With PBE, we obtain for the (0 0 1) surface of ZrHf2C3 (space group Immm) (19.6 Å slab) a work function φ of 3.55 eV. With PBEsol, we obtain for Mg3Hg3Se4S2 (space group Cm) an average nearest-neighbor distance around S (CN = 4) of 2.503 Å and an average nearest-neighbor distance around Se (CN = 4) of 2.617 Å. With HSE06@PBE, we obtain for the (0 0 1) surface of low cristobalite (silica) (10.6 Å slab) a calculated bandgap energy of 5.54 eV. As measured, bulk SiO2 (phase not stated) has a band gap of 9.0 eV (300 K). With rev-vdW-DF2, we obtain for TaHfS3Se (space group P3m1) a D(E) averaged from about 0.4 eV below to about 0.4 eV above EF of 0.318 states/eV per atom. With PBE+D3(BJ), we obtain for an ultrathin sheet of MgSbSe3 (space group R-3) (3-layer slab) an energy of cleavage of 0.37 J/m². Calculations on a (10-10)-cut slab of titanium monosulfide (TiS) (ca. 8 Å thick) with HSE06 (remark: doubtful: this k-mesh is coarse for a metal) yield a work function φ of 3.78 eV. Calculations on the (10-10) surface of TiCrC2 (space group R-3m) (3.4 Å film) with r2SCAN (remark: doubtful) yield a D(E) averaged from about 0.2 eV below to about 0.2 eV above EF of 0.762 states/eV per atom. With PBE, we obtain for the (11-20) surface of GaIn4As2Sb3 (space group R3m) (9.0 Å slab) an ionisation energy of 4.70 eV. With PBEsol, we obtain for the (11-20) surface of In2NAs (space group R3m) (5.8 Å slab) an electron affinity (EA) of 4.59 eV. Calculations on an ultrathin sheet of SnGeSeTe (space group Pm) (thickness 1 layer) with PBE yield a directionally averaged hole effective mass (harmonic mean) of 0.138 m_e. With SevenNet-0 (machine-learned potential), we obtain for MgCd2Zn3O6 (space group P31m) an aggregate shear-wave velocity VS of 2.430 km/s and a Debye characteristic temperature from elastic data of 340.0 K. With rev-vdW-DF2, we obtain for the (1 0 0) surface of matlockite-type BaFCl (space group P4/nmm) (8.9 Å slab) an ionisation energy of 6.54 eV.